Calculated properties

[DFT (PBE)] WN in #12: shortest interatomic distance involving W = 2.072 Å
[DFT (PBEsol)] double perovskite Sr2CaWO6 in #14: shortest interatomic distance involving W = 1.931 Å
[r2SCAN meta-GGA] monoclinic WO3 in #14: shortest interatomic distance involving W = 1.773 Å